Simulation summary

ScLiSe₂ [I4₁/amd] by G0W0 with spin-orbit coupling => computed band-gap energy 2.2 eV
Cu₂KS₂ [I4/mmm] by r2SCAN+rVV10 => V/N 19 Å³/atom